Computed values

YPt4Al3 [R-3m] by r²SCAN => real part of the dielectric function at 633 nm -11, absorptive part ε2 of the complex permittivity for 633 nm light 22